Computed values

* Au<sub>2</sub>As [Fm-3m, #225]: SCAN density of states N(E) averaged over approximately E<sub>F</sub> ± 0.2 eV 0.272 states/eV per atom, average Fermi velocity 8.816 10⁵ m/s